crystal, symmetry, case, functional, result
RuSc6Se2, P-62m, -, r2SCAN+rVV10, density of states within about 0.4 eV of the Fermi level 0.896 states/eV per atom
Ga5Ba5Si, P-6m2, -, r2SCAN, density of states within about 0.4 eV of the Fermi level 0.385 states/eV per atom
Al3Ni2PtCo2, Cmmm, "neutral nickel on the platinum site, 32-site supercell", HSE06, density of states within about 0.4 eV of the Fermi level 0.384 states/eV per atom
MnFeCo2, P4/mmm, -, r2SCAN, density of states within about 0.4 eV of the Fermi level 0.498 states/eV per atom; spin polarisation near the Fermi level 22.29 %; largest spin moment on one atom 3.169 μB
In2Ni6C, P4/mmm, "neutral missing nickel atom (12-fold site), 36-site supercell", r2SCAN, density of states within about 0.4 eV of the Fermi level 0.593 states/eV per atom
Al4CuNi, P-3m1, "neutral missing aluminum atom (12-fold site), 24-site supercell", r2SCAN-L, density of states within about 0.4 eV of the Fermi level 0.391 states/eV per atom
Al5AgTi2, P4/mmm, "germanium at the aluminum position (next to 8 Al and 4 Ti), 1 out of 20", HSE06, density of states within about 0.4 eV of the Fermi level 0.327 states/eV per atom
SnGe2Si4, P1, "arsenic at the tin position (next to 1 Ge, 1 Si and 2 Sn), 1 out of 4", mBEEF, density of states within about 0.4 eV of the Fermi level 0.188 states/eV per atom